Calculated properties

compound	space group	system	functional	remark	result
β-Si3N4	P63/m	O on N's site next to O on N's site	DFT-HSE06	some electrons of O_N–O_N(-3) may be the host's own; the host may rearrange around O_N(-3); some electrons of O_N(-3) may be the host's own	binding energy of the complex (Fermi level at the conduction band minimum, positive = bound) -1.46 eV
monoclinic ZnNiP$_{4}$O$_{12}$	C2/c	(1 1 $\bar{1}$) surface plane, terminated by a half layer of O over Zn (out of ZnO), O, PO, O, O, O, PO, P (out of PO) and O, from the bulk band edges	DFT-HSE06	-	electron affinity χ 4.0 eV
anatase TiO2	I41/amd	vacancy of O next to a vacancy of Ti	DFT-HSE06	the host may rearrange around v_O–v_Ti(0); the host may rearrange around v_Ti(0)	binding energy of the complex (neutral defects, positive = bound) 4.72 eV
tetragonal GdCoC	P4$_{2}$/mmc	(1 0 0) surface plane, terminated by a half layer of Gd$_{2}$C over Co$_{2}$C	DFT-r2SCAN	-	workfunction 2.6 eV
Mg3ZnSe4	P-43m	Li on Zn's site, in the growth that favours it most	r2SCAN+rVV10 with HSE06 band edges	further charges may be stable	formation energy with the Fermi level at midgap 0.18 eV
Sr3Hf2O7	Ccce	(110) surface, ending in O (out of SrO2) over SrO (out of SrO2) and HfO	DFT-r2SCAN	-	surface energy per unit area 1.4 J m-2
rhombohedral scandium bromide	R$\bar{3}$	-	DFT-HSE06	-	calculated monolayer bandgap E$_{g}$ 4.35 eV
double perovskite Ba2YSbO6	Fm-3m	Mg on Y's site, in the growth that favours it most	r2SCAN with HSE06 band edges	-	formation energy with the Fermi level at midgap -1.04 eV
MgZnSeS	R3m	S vacancy	DFT-HSE06	further charges may be stable	transition level (+2/0) above E$_{v}$ 1.36 eV; transition level (+2/0) below E$_{c}$ 1.66 eV
monoclinic calcium titanium silicate	C2/c	niobium substitutional on titanium	DFT-HSE06	further charges may be stable	donor level (+1/0) above E$_{v}$ 4.03 eV; donor level (+1/0) below E$_{c}$ 0.66 eV
Sc2Rh5AlB2	P4/mbm	(110) surface, ending in half a plane of Al over ScRh2	DFT-r2SCAN	-	workfunction 4.1 eV
Hf2NiRuSb2	I-42d	(001) surface, ending in Ru (out of NiRu) over Hf2Sb2, from the bulk band edges	DFT-HSE06	-	electron affinity χ 3.4 eV
orthorhombic silver thioarsenate	Pmn2$_{1}$	hydrogen at an interstitial site, at the allowed chemical potentials that minimize its formation energy	r2SCAN with HSE06 band edges	-	ΔE$_{f}$(q = +1) with the Fermi energy at the VBM 0.30 eV; ΔE$_{f}$(q = 0) with the Fermi energy at the VBM 1.56 eV; ΔE$_{f}$(q = -1) with the Fermi energy at the VBM 2.23 eV
orthorhombic BaCaZnP$_{2}$	Cmc2$_{1}$	potassium substitutional on barium, at the allowed chemical potentials that minimize its formation energy	r2SCAN+rVV10 with HSE06 band edges	-	formation energy with the Fermi level at midgap 0.08 eV
monoclinic tristrontium tungstate	P2$_{1}$/c	(0 0 1) surface plane, terminated by O over O and SrW, from the bulk band edges	DFT-r2SCAN	-	valence band maximum below the vacuum level 5.6 eV
hexagonal FeTa$_{3}$S$_{6}$	P6$_{3}$22	(10$\bar{1}$0) surface plane, terminated by Ta$_{2}$S$_{4}$ over FeTa$_{2}$S$_{4}$ and, on the other side, terminated by FeTa$_{2}$S$_{4}$ over FeTa$_{2}$S$_{4}$	DFT-r2SCAN	-	surface energy γ̄ (mean of top and bottom surfaces) 1.45 J m-2; average tensile surface stress (τ$_{11}$ + τ$_{22}$)/2 -0.2 N/m